Formula & Space group & Functional & Remark & Formation energy per atom [eV atom⁻¹] \\
\hline
InVO4 & Cmmm & AM05 & doubtful: it includes the strain energy of another functional's geometry & -1.98 \\